r2SCAN meta-GGA predicts that LaFeSi [P4/nmm, No. 129] has a density of 5.97 g/cm^3, an energy above the convex hull of competing phases of 62 meV per atom, an atomization energy per atom of 4.90 eV/atom and a D(EF) of 0.74 per eV per atom.